Simulation summary

Crystal & Space group & Case & Theory & Remark & Result \\
\hline
ZnNi$_{2}$O$_{4}$ & Imma & -0.75% uniaxial strain along [100] & MACE-MPA-0 (machine-learned potential) & doubtful & ΔE vs. the undeformed cell -0.453 meV atom⁻¹; σ (uniaxial, tension positive) 1.431 GPa \\
LiAg$_{2}$Ga & Fm$\bar{3}$m & on the lattice of LiAg2Al & LDA & - & theoretical band gap 0.00 eV \\